First-principles data

PBEsol ΔSCF on HSE06 geometries gives a Zr atom (bonded to 6 O at 1.94 to 2.37 Å; 2.1 Å from the defect's centre; 0.4 Å into the amorphous ZrO2 from the interface) at an O vacancy (charge +2; 0.5 Å into the amorphous Al2O3 from the interface) in a stack of a-ZrO2 on a-Al2O3 (remark: atoms' shifts narrowly missed their lab check; one small model of the interface; includes a wider rearrangement of the stack; not converged with the cell's size) a ΔBE(Zr 3d) vs. the interior mean of defect-free amorphous ZrO2 of 0.72 eV and an initial-state (IS) core-level shift ΔEIS of Zr 3d, with the mean binding energy inside the defect-free amorphous ZrO2 taken as zero of 0.67 eV.